Computed values

According to r²SCAN+rVV10, Bi5La3O8I4Cl4 in Cmm2 has a bulk modulus of 42 GPa. According to r²SCAN+rVV10, HgBa3Na2Po2Te2 in P4/nmm has a bulk modulus of 26 GPa. At the DFT (r2SCAN) level, Zr5IrTe3 in C2/m shows a bulk modulus of 80 GPa. According to DFT (r2SCAN), NaSc8(NH)(NH2)3F20 in Pm has a bulk modulus of 33 GPa. At the r²SCAN+rVV10 level, Al2BeHg3Cu2Te8 in P-4 shows a bulk modulus of 52 GPa. According to DFT (r2SCAN), V2Nb3Ta2B4C4 in Immm has a bulk modulus of 309 GPa. At the DFT (r2SCAN) level, CdPd2Sc in Fm-3m shows a bulk modulus of 126 GPa. At the DFT (r2SCAN) level, Hf2ZnGe3Se in P4/nmm shows a bulk modulus of 117 GPa. At the DFT (r2SCAN) level, ruthenium tetroxide in C2/c shows a bulk modulus of 10 GPa. According to DFT (r2SCAN), TaIr2HfSr4O12 in P-1 has a bulk modulus of 187 GPa. At the DFT (r2SCAN) level, PdSc5Ge2 in Cmcm shows a bulk modulus of 89 GPa. According to DFT (r2SCAN), LaBaSe2 in R-3m has a bulk modulus of 54 GPa.